interstitial C atom at the NiAl(110) / N-terminated wz-AlN(000-1) coincidence heterointerface, areal solute density 1/0.93 nm⁻², commensurate 8:11 surface cells, θ = 12.4°, ε(AlN) = 3.7%, -2.7% by DFT (r2SCAN) (remark: not checked against measurements; an idealized interface, with no sites tried inside the AlN) → ground-state-site segregation energy from an interstitial site in bulk NiAl (negative if energetically favourable) -1.94 eV